AgCuZn2 (100) (I-4m2), d_slab = 5.6 Å / r²SCAN+SOC / work function 4.37 eV
Ag5Sn (Cmmm), (100) surface, 6.3 Å film / EV93 / work function 3.63 eV
BaInAs (Pnma), (100) surface, 7.8 Å film / DFT (PBEsol) / work function 3.44 eV
Au8InSn2 (100) (C2/m), d_slab = 7.4 Å / DFT (r2SCAN) / work function 4.52 eV
CrWN2 (11-20) (R3m), d_slab = 7.1 Å / vdW-DF-cx (remark: not the ground state) / work function 4.27 eV
YPt3As (100) (I4mm), d_slab = 10.0 Å / DFT (PBEsol) / work function 4.03 eV
BaSrPt (11-20) (P3m1), d_slab = 4.4 Å / DFT (PBEsol) (remark: doubtful: this method may have relaxed the cell to another structure than the given one) / work function 2.34 eV
Au4Al3 (110) (I4/mmm), d_slab = 9.8 Å / DFT (r2SCAN) / work function 4.69 eV
GeSb2Te4 (R-3m), (10-11) surface, 3.7 Å film / DFT-LDA / work function 5.15 eV
CaPt2 (10-10) (P63/mmc), d_slab = 13.9 Å / SOGGA / work function 3.27 eV
FeCo5Al6 (Cmmm), (010) surface, 18.0 Å film / r²SCAN+rVV10 / work function 4.92 eV
YTiIr2Al (100) (I-4m2), d_slab = 8.0 Å / DFT-LDA / work function 3.55 eV
L21 VNi2Ga (110), d_slab = 4.0 Å / DFT-LDA (remark: doubtful) / work function 4.74 eV
Nb2BAs (11-20) (P63/mmc), d_slab = 6.7 Å / DFT (r2SCAN) / work function 4.24 eV
MgSc5Zn4 (101) (P4/mmm), d_slab = 9.7 Å / hybrid DFT (HSE06) / work function 3.61 eV
Y4Ag3Zn (110) (P4/mmm), d_slab = 12.6 Å / HISS / work function 3.41 eV
Sc4TiIr5 (101) (P4/mmm), d_slab = 12.2 Å / SCAN+rVV10 / work function 3.68 eV
Sr3Zn2Sn4 (010) (C2/m), d_slab = 9.3 Å / DFT-LDA / work function 3.08 eV
LaCo2P2 (100) (P4/nmm), d_slab = 8.0 Å / DFT (PBEsol) / work function 3.87 eV
Ca3Pd, film, in (010) orientation,, ~10 Å thick, outermost Ca replaced by Ba / hybrid DFT (HSE06) (remark: doubtful: this k-mesh is coarse for a metal) / work function 2.26 eV
ZrAu2Ga (110) (Fm-3m), d_slab = 9.3 Å / GAM / work function 4.51 eV
L12 Pt3In (311) (Pm-3m), d_slab = 7.2 Å / DFT (PBEsol) / work function 4.99 eV
GdLa2O3, film, in (10-10) orientation,, around 9 Å in thickness, indices relative to the ordered structure's axes / HSEsol (remark: doubtful: this k-mesh is coarse for a metal) / work function 2.98 eV
Ni4CuSn (110) (C2/m), d_slab = 13.0 Å / DFT (PBEsol) / work function 4.72 eV